First-principles data

[PW91] 2H-SiGe: bulk modulus = 74 GPa
[DFT-PBE] Zr2CaSrO6 (space group P4/mmm): formation energy = -3.18 eV per atom
[HSE06@PBE] GaAlIn3As5 (space group Cm), uniaxially strained by +0.5% along [010]: calculated E_g = 0.84 eV
[MACE-MPA-0 (machine-learned potential)] Hf2CaBaO6 (space group Imm2): average volume per atom = 14.0 Å³ per atom